SrAg2Al3 (P6/mmm); HSE12; average DOS within approximately ±0.4 eV of the Fermi level 0.225 states/eV per atom
KSbZn (P63/mmc); DFT (r2SCAN) (remark: doubtful); basal-plane (⊥ c) lattice thermal conductivity at room temperature 4.680 W/(m·K)
AgAuIn3Sn (Pmm2), external pressure of 4.5 GPa; PET-MAD-S 1.6 (machine-learned potential); lowest q = 0 optical phonon frequency ν_opt (minus sign if imaginary) 42.46 1/cm
delafossite CuO2Y (R-3m), biaxially strained by +2% in the (11-20) plane; hybrid DFT (HSE06); calculated lowest direct band-gap energy E_dir 4.072 eV; E(ε) − E(0) 9.877 meV per atom; average in-plane stress (tensile positive) 5.072 GPa
Cd2HgS2Te (Imm2); hybrid DFT (HSE06); maximum first-shell Hg–neighbour separation r_max 2.793 Å
MgPt5 (Cmmm), uniaxial strain ∥ [100]: -0.75%; EAM (force field); lowest q = 0 optical phonon frequency ν_opt (minus sign if imaginary) 83.79 1/cm
YPd2In (Fm-3m); hybrid DFT (HSE06); calculated band-gap energy 0.00 eV
CsNdS2 (P63/mmc), external pressure of 3 GPa; DFT (PBEsol); atomic volume 27.8 Å^3/atom
GaAl4P5 (I-4m2); GFN1-xTB (tight binding) (remark: without LO-TO splitting); highest Γ-point phonon frequency 419 1/cm
GdMg10Y (C2/m); DFT (LDA); average DOS within approximately ±0.4 eV of the Fermi level 0.973 states/eV per atom; spin polarization near EF -34.53 %; maximum local spin moment 7.093 Bohr magnetons
Mg2PtSi (P63/mmc); hybrid DFT (HSE06); average DOS within approximately ±0.2 eV of the Fermi level 0.178 states/eV per atom
Y2HfN3 (P-3m1); DFT (PBEsol) (remark: doubtful: two programs disagree under PBEsol); E_form -1.90 eV atom⁻¹
AuPSe4 (P-1); DFT (LDA) (remark: doubtful); electron effective mass 0.47 m₀
VTa4TiC6 (P-3m1); r²SCAN+D3(BJ)-ATM; average DOS within approximately ±0.4 eV of the Fermi level 0.341 states/eV per atom
Nb5Mo3 (P4/mmm), -2% biaxial strain in the (100) plane; DFT (PBEsol); average DOS within approximately ±0.2 eV of the Fermi level 0.716 states/eV per atom; E(ε) − E(0) 18.16 meV per atom; average in-plane stress (tensile positive) -8.707 GPa
beta-barium fluorozirconate, biaxially strained by -1.5% in the (001) plane; PET-OMat-S (machine-learned potential); lowest q = 0 optical phonon frequency ν_opt (minus sign if imaginary) 58.27 1/cm
In2La3 (Immm), -3.6% biaxial strain in (010), no Poisson relaxation; WC; average DOS within approximately ±0.2 eV of the Fermi level 0.871 states/eV per atom
AlHfInNb (P4mm); DFT (PBEsol); atomic volume 18.6 Å^3/atom
TaV2MoO6 (R3), at 5 GPa; DFT (PBEsol) (remark: doubtful: it relaxed to a cell whose proportions differ from the given one's by over 8%); lowest q = 0 optical phonon frequency ν_opt (minus sign if imaginary) 150.7 1/cm
ordered In0.75Ga0.25P0.25Sb0.75 (R3m); DFT (PBEsol); average DOS within approximately ±0.2 eV of the Fermi level 0.046 states/eV per atom
ordered Ba0.5Ca0.5C2N2S2 (C2); hybrid DFT (HSE06); calculated lowest direct band-gap energy E_dir 4.726 eV
ordered RbAgSe0.5Te0.5 (P-6m2), biaxially strained by -1% in the (10-10) plane; DFT (PBEsol); lowest q = 0 optical phonon frequency ν_opt (minus sign if imaginary) 39.26 1/cm
K2Na2O4Pb (C2/m); DFT (PBEsol); lowest q = 0 optical phonon frequency ν_opt (minus sign if imaginary) 93.07 1/cm
H2IRbS (Pmma); DFT (PBEsol); hole effective mass mh* harmonically averaged over directions 1.122 m₀; G_VRH 2.87 GPa; Young's modulus E in the Hill approximation 7.70 GPa; highest phonon frequency at q = 0 for the cell used in the calculation 2361 1/cm; Poisson's ratio νH in the Hill approximation 0.340; polycrystalline longitudinal sound velocity 2.127 km s⁻¹